compound  system  theory  shortest Te-H distance [Å]  Te-N distance [Å]
gaseous TeH(NHtBu)⁻  doublet, in loosely held pieces, anion of: (tert-butylamido)hydridotellurium  ωB97X-D3(BJ)  1.662  3.984